Calculated properties

According to a mean-field microkinetic model on optB88-vdW//rev-vdW-DF2 (worse than guessing on published processes), thermal ALD of Cu on Cu(111) from Cu(hfac)2, then O3, then H2 (doses: 10 Pa for 2 s then 100 Pa for 10 s then 100 Pa for 10 s, with 5 s purges, hfac: hexafluoroacetylacetonate) (remark: this model missed its lab check; the precursor already loosens a ligand as it lands; the model has no sink for the precursor's carbon, so any that stays limits growth; saturation is unsure, as dense layers rebuild the surface) has a low-temperature edge of the ALD window for temperatures scanned from 50 to 400 °C of 375 °C.

At the r2SCAN on HSE06 geometries level, Ru(i) in gallium mononitride (charge +1, spin 1/2, about Cs symmetry, nucleus: N with 4 Ga at 1.92 to 2.03 Å and 1 Ru at 2.50 Å, 2.5 Å from the atom with the most spin) (remark: this charge is never the stable one) shows a net spin within the atom's Voronoi cell of 0.132 electrons.

According to rev-vdW-DF2, the elementary step CH3CNCH3* → CH3CNCH2* + H* at the Co/Si-terminated (110) surface of CoSi2 has a transition-state C–H bond length for the bond being broken of 1.58 Å, a ν_imag of the transition state (magnitude, slab frozen) of 824 cm-1, a q_ads(TS), net Bader charge of -1.15 e and a ΔZPE‡ (forward) of -0.15 eV.

At the rev-vdW-DF2 level, Si2Cl6 adsorbed on Si-terminated TaSi2(10-12) precovered with 5.2 I per nm² (1.53 nm² cell) shows a largest Cl-Si bond length inside the adsorbate of 2.06 Å and an intra-adsorbate Si–Si bond length of 2.35 Å.

According to DFT-LDA, P21/c ZrO2 co-doped with 6.25% V on the cation sublattice and 3.12% N on the anion sublattice (zero pressure, one Zr30V2O62N2 SQS) (remark: not checked against measurements) has a minimum pseudocubic lattice parameter of 5.081 Å, an intermediate pseudocubic lattice parameter of 5.152 Å and a pseudocubic long-axis length of 5.239 Å.

According to r2SCAN+rVV10, one Ar atom in MgAl2O4 (amorphous) (most favorable site in one cell, center to nearest glass atom 2.42 Å before insertion, shortest contact after insertion 2.67 Å for Ar–O) (remark: not checked against measurements; a learned potential made the glass; bonds of the glass change) has an E_sol (vs. free gas, < 0 if bound) of 1.39 eV and a zero-point correction to the dissolution energy of 0.03 eV.

According to LAK on r2SCAN geometries, GaAlAs2 (P-4m2) with C on 6.25% of the As sites (1.4×10²¹ cm⁻³) (ordered alloy, periodic array of neutral dopants, at the undoped r2SCAN lattice, no spin-orbit coupling) (remark: not checked against measurements) has a doping-induced energy shift of the bottom level of the split CB edge manifold of -0.069 eV, a spectral weight of the lowest level of the split conduction band edge of 47 %, a change in energy on doping of the second-lowest level arising from the conduction band edge splitting of 0.104 eV and a spectral weight of the second-lowest sublevel of the split CBM of 49 %.

At the LAK on r2SCAN geometries level, an O atom (bonded to 4 In; 3.26 Å from the defect) at an O vacancy with one H 4.4 Å away (charge -1; as H on metal; the missing O was bonded to 2 In and 2 Zn; the metals nearest to the vacant site are In at 1.8 Å, In at 2.0 Å, Zn at 2.2 Å, Zn at 3.2 Å and In at 3.5 Å) in a-In-Zn-O (cation ratio In:Zn = 2:1) (remark: such values missed their lab check; a learned potential made the glass; the structure isn't a minimum in HSE06; it may ionize in a larger cell; metals trap two of the electrons, and in HSE06 such forms are almost never as stable as charge +1) shows an electric quadrupole coupling constant C_Q of the O-17 nucleus of -2.28 MHz.

At the r2SCAN+rVV10 level, the reaction La-O + HBr → La-Br + H-O of one molecule with one La-O bond in LaAlO3 (amorphous) (for cleavage of one typical La–O bond of length 2.67 Å, La center bound to 7 O, departing O bound to 1 Al and 3 La, angles at O of 100°, 102° and 103° to the bond) (remark: a learned potential made the glass; other bonds change too; the molecule falls apart with no barrier; includes a lasting rearrangement of the glass) shows a ZPE(products) − ZPE(free reactant molecule) − ZPE(empty glass) of 0.17 eV.

According to HSE06-D3(BJ)//r2SCAN+rVV10, the reaction O-H* + GaMe3 → O-GaMe2* + CH4 (first ligand exchange) on (-111) surface of monoclinic HfO2, hydroxylated with 2.3 terminal and 2.3 bridging OH per nm² (A_cell = 1.31 nm²) (remark: not checked against measurements) has a reaction energy from separated reactants to separated products at the most favorable site found of -2.24 eV.

According to r2SCAN meta-GGA, a Zn atom (bonded to 4 O; 2.72 Å from the defect) at an O vacancy (charge 0; the missing O was bonded to 2 In, 1 Ga and 1 Zn; nearest metals In at 1.7 Å, Ga at 1.8 Å, In at 2.7 Å, Zn at 2.7 Å and Ga at 3.6 Å) in amorphous 3:1:2 indium-gallium-zinc oxide (remark: not checked against measurements; a learned potential made the glass; with the core hole its sign may differ) has a ΔEB(Zn 1s, initial state) with respect to the pristine-film Zn average of 0.23 eV and a defect-induced initial-state shift in the Zn 1s binding energy of the same atom of -0.02 eV.

At the PBEsol on r2SCAN geometries level, Si on Hf's site (2.0 Å into the orthorhombic Hf0.5Zr0.5O2 from the electrode's outer plane that the polarization points towards; nearest its centre are Si at 0.0 Å, O at 1.7 Å and O at 1.8 Å) in a stack of orthorhombic Hf0.5Zr0.5O2 between TiN(111) electrodes with 5.6 more O per nm² (remark: atoms' shifts narrowly missed their lab check; one small model of the interface; the oxide has a head-to-head domain wall; includes a wider rearrangement of the stack; atoms move off their sites) shows an initial-state shift in the 1s binding energy of one oxygen atom caused by the defect centered 3.0 Å away of -0.88 eV, a defect-induced O 1s core-level binding energy shift (initial-state approximation, single atom at 3.1 Å from the defect centre, lower-valued of 2 groups there) of -0.36 eV, an initial-state contribution to the defect-induced O 1s binding-energy shift ΔEB of an individual atom 3.1 Å from the defect center (algebraically higher of 2 distinct shifts at that distance) of -0.22 eV, a defect-induced O 1s core-level binding energy shift (initial-state approximation, single atom at 3.3 Å from the defect centre, lower-valued of 2 groups there) of -0.71 eV, an initial-state contribution to the defect-induced O 1s binding-energy shift ΔEB of an individual atom 3.3 Å from the defect center (algebraically higher of 2 distinct shifts at that distance) of -0.12 eV and an initial-state shift in the 1s binding energy of one nitrogen atom caused by the defect centered 3.4 Å away of 0.00 eV.

At the r2SCAN+rVV10 level, BCl3 on the unhydroxylated, clean rutile GeO2(110) slab (not dissociated, surface concentration 0.93E14 cm-2) (remark: at best metastable, as a reacted form is lower in r2SCAN+rVV10) shows a shortest nonbonded Cl···Ge distance between adsorbate Cl and surface Ge of 2.93 Å and a largest B-Cl bond length change upon adsorption of -0.025 Å.

According to r2SCAN+rVV10, a bilayer of GaSe-type GaInSe2 (Se-In-Ga-Se from the bottom) on SnSe2 in AbC CbbC stacking (stacking listed bottom to top, anions in uppercase, layers strained to a common in-plane lattice constant) (remark: not checked against measurements) has an energy relative to AbC AccA stacking of 77.21 meV per unit cell, a distance from the top atomic plane of the lower layer to the bottom atomic plane of the upper layer of 3.855 Å and a potential step (top vacuum minus bottom vacuum) of 278.7 mV.

According to ωB97M-V/SMD//B3LYP-D4, the aqueous cleavage of the Mo-O bond of MoO2(OH)-OMoO2OH (a cluster model of MoO3) by acetic acid (3 further explicit waters, etchant at 1 mol/L, a path on which the metal first binds the new group) (remark: this method missed its lab check; includes the metal's uptake of water; the metal may hold too few waters; forms with a further bridge, which can be much lower, were left out) has a Gibbs free energy at 25 °C of the 3rd intermediate (bond uncleaved, newly coordinated non-aqua ligand on the metal) minus that of the isolated reactants of 10.9 kJ mol⁻¹ and a product-complex free energy at 25 °C, referenced to the free reactants of 14.7 kJ mol⁻¹.

At the RPBE//r2SCAN+rVV10 level, the reaction Al (second layer) + Si (top layer) → Al (top layer) + Si (second layer) (direct exchange between the top two layers; the two bonded atoms swap places directly, with no adatom or vacancy to help) on clean Si(001)-2×1 at an in-plane strain of +1.5% (in-plane supercell area 2.44 nm²) (remark: not checked against measurements; a bare dimer is flat rather than buckled in some state; on this stretched face a flat dimer may be lower) shows a reverse activation energy, taken as the largest rise from a minimum to a saddle point of 1.78 eV.

According to DFT-LDA, BaZrO3 (perovskite, 8 f.u.) with 1 Ga-for-Zr and 1 Ta-for-Zr substitutions (zero-stress geometry in P4/m, lowest-energy atomic arrangement found, axes chosen so that apc ≤ bpc ≤ cpc) (remark: the same calculation in r2SCAN+rVV10 missed its lab check) has a soft phonon frequency for polarization along a of 113 cm-1, a frequency of the soft mode polarized along b of 113 cm-1, a soft-mode frequency along the c axis of 127 cm-1, a soft-mode fraction of the ionic dielectric constant along a of 0.14, a fractional soft-mode contribution to ε_ion along b of 0.14 and a Δε_soft/ε_ion along c of 0.53.

At the r2SCAN meta-GGA level, a Si(Hf)-Ti(Hf) pair in zircon-type hafnium(IV) silicate (ground-state configuration in each charge state) (remark: not checked against measurements) shows an acceptor ionization energy (0/−1) of 3.21 eV, a dε(0/-1)/dP, referenced to the VBM of 33 meV/GPa and a d[EC − ε(0/-1)]/dP of -8 meV/GPa.

According to rev-vdW-DF2, a bilayer of GaSe-type Ga2SSe (S-Ga-Ga-Se from the bottom) on H-MoTe2 in AbA AccA stacking (stacking listed bottom to top, anions in uppercase, layers strained to a common in-plane lattice constant) (remark: not checked against measurements; sensitive to the choice of valence shells) has an energy relative to AbA BaaB stacking of 72.10 meV per unit cell and a distance from the top atomic plane of the lower layer to the bottom atomic plane of the upper layer of 3.932 Å.

According to HSE06 hybrid DFT, near-interfacial V_N in an amorphous Al2O3/Si3N4 bilayer, both layers amorphous (1.2 Å deep in the a-Si3N4 layer measured from interface 2, bonded to 3 Si) (remark: one site in one model; the defect moves or rebonds away from this site; this method missed its lab check) has an effective correlation energy U for defect charge q = 0 of -0.30 eV.

According to ωB97X-D3(BJ), an intermediate in the gas-phase exchange of ligands between ScCl3 and BBr3 to give ScBrCl2 and BBr2Cl (singlet state, off-pathway, with both old and new bonds present) has a r_Sc–Cl (bond cleaved in the reaction) of 2.73 Å, a Mayer bond index of the Sc-Cl bond that the reaction cleaves of 0.33, a r_B–Br (bond cleaved in the reaction) of 2.08 Å, a Mayer bond index of the B-Br bond that the reaction cleaves of 0.91, a d(Sc–Br) for the bond formed by the reaction of 2.67 Å and a Mayer bond order for the scandium–bromine bond established in the course of the reaction of 0.52.

At the HSE06 at r2SCAN's lattice level, a B(Al)-B(Al) pair in aluminium nitride (charge +1, C1 symmetry, local vibrational mode: the highest of 2) shows a harmonic vibrational wavenumber of 995 cm-1.

According to GGA-PBEsol, antipolar orthorhombic (Pbca) HfO2 with Ca on 3.12% of the cation sites, compensating vacancies on 1.56% of the O sites and uncompensated vacancies on 3.12% of the O sites (stress-free, one quasi-random Hf31CaO61 cell) (remark: not checked against measurements) has an energy relative to the polar orthorhombic Pca2_1 phase of -13.4 meV per formula unit.

According to r2SCAN+rVV10, interstitial Te inside the layer in free-standing monolayer 2H-MoTe2 (remark: the same atoms are lower as another defect; such values missed their lab check) has an acceptor level (0/−1) below Ec of 0.03 eV.

At the RPBE on r2SCAN+rVV10 geometries level, the short-circuited TiN(111)/wz-Al0.67Sc0.33N(0001)/TiN(111) heterostructure with each electrode terminated by its Ti plane (8 cation planes thick, ordered alloy with zigzag chains of the rarer cation, rock-salt TiN strained to fit the film, abrupt single-domain model, polarized from bottom to top, with one added N atom in the layer of cation plane 6 from the bottom, one per 55 Å², neutral cell) (remark: not checked against measurements; the electrode is strained by up to 5.6%) shows an E_f of the added N vs. N2 at 0 K (uncorrected) of 3.27 eV.

According to r2SCAN molecular dynamics, the recoil ejection of O from the surface of initially bare Al(110), then modified (added O: 8.9 per nm²) (kick along the outward normal to the O atom, which has 2 O-Al bonds to the surface and is outermost, 0.90 nm² cell at 0 K, one trajectory after a recoil of 11.0 eV) has a net potential-energy increase ΔEp after 60.84 fs of 9.15 eV and a net potential-energy increase ΔEp after 79.02 fs of 9.18 eV.

At the RPBE//rev-vdW-DF2 level, the reaction CH2C* → CH2* + C* on Al/Ru-terminated RuAl(110) shows an intrinsic activation energy of the surface step, from the adsorbed reactant of 1.79 eV.

According to DD-PBE0 on HSE06 geometries, a Mg(Si)-S(C) pair in 4H-carborundum (4H polytype, charge +1, spin 1/2, on the quasi-cubic site of C and the quasi-cubic site of Si, about C1 symmetry, nucleus: S with 3 Si at 2.16 to 2.17 Å and 1 Mg at 2.36 Å, part of the defect, 3.29 Å from the atom with the most spin) (remark: the isotropic part lacks core polarization) has an A_iso(³³S) of -3.55 MHz and a ³³S anisotropic hf interaction constant b (A_parallel = a_iso + 2b) of 0.52 MHz.

According to LAK on r2SCAN geometries, a Ga atom (bonded to 5 O at 1.85 to 2.15 Å) in amorphous 3:2:1 indium-gallium-zinc oxide (pristine, quenched model 6) (remark: such values missed their lab check; a learned potential made the glass) has a NQCC C_Q for Ga-71 of -5.7 MHz.

According to rev-vdW-DF2, the saddle-point configuration for an inward F hop at the (Ni,Si)-terminated NiSi(111) surface (axes b < a < c, the most weakly bound atom of an adsorbed layer of 5.2 F atoms/nm² (4 per cell), with the others left on the surface, between its most stable site on the surface and that up to 2.15 Å deep) (remark: a whole plane shifted sideways, so it may depend on the slab's size; the saddle leads to a state with another adatom moved) has a z(F) − z(top atoms of clean surface) of -0.96 Å, a minimum F–Ni interatomic distance of 1.90 Å, a minimum F–Si interatomic distance of 2.33 Å, a distance between F and its nearest F neighbour in the adsorbed layer of 3.72 Å and a Bader charge on F of -0.76 e.

At the r2SCAN on HSE06 geometries level, an Al(Hf)-H(i) pair in ordered Hf0.5Zr0.5O2 in Pc, #7 (polar orthorhombic phase, Hf and Zr in alternate (001) planes, charge -1, spin 1/2, about C1 symmetry, nucleus: Zr with 7 O at 2.07 to 2.25 Å, 3.54 Å from the atom with the most spin) (remark: hardly checked against measurements for such a metal; this charge is never the stable one; the orbital term is left out, and may be large; the isotropic part lacks core polarization; in a test radical the isotropic part was over 25% off the all-electron value) shows a b(⁹¹Zr) (axial hf coupling, A∥ = a + 2b) of 1.47 MHz.

According to GGA-PBEsol, P diffusion along the coincidence interface of Rh(111) with N-terminated TiN(111) (matched at 16:13 surface cells, rotated by 13.9°, TiN strained by -0.4% and -0.4%) (remark: the same calculation in r2SCAN missed its lab check; an idealized interface) has an Ea along [-101], with any defect formation energy included of 1.27 eV, an Ea along [1-21], with any defect formation energy included of 1.27 eV, a change in diffusion activation energy from bulk to boundary (direction of lowest activation energy) of -1.24 eV and a Qgb − Qv + E_seg (minimum over directions, E_seg < 0 for segregation) of -1.80 eV.